Computed values

1. orthorhombic La$_{2}$PtAl [Amm2, no. 38]: BEEF-vdW density of states within about 0.2 eV of the Fermi level 1.259 states/eV per atom, mean Fermi velocity 2.066 10⁵ m/s
2. trigonal PdAuNiSn$_{2}$ [P3m1, no. 156], -0.5% biaxial strain in the (10-10) plane: DFT-PBEsol density of states within about 0.2 eV of the Fermi level 0.411 states/eV per atom, energy relative to the unstrained cell 0.323 meV/atom, mean in-plane stress, positive in tension -0.469 GPa